DFT results

the 180° domain boundary on (112̄0) in wurtzite CuI (the armchair inversion boundary, at -3% biaxial strain across the polar axis) was studied in r2SCAN+rVV10 (remark: not checked against measurements; a lower form on the path isn't counted), where its wall energy equals -17.7 mJ/m².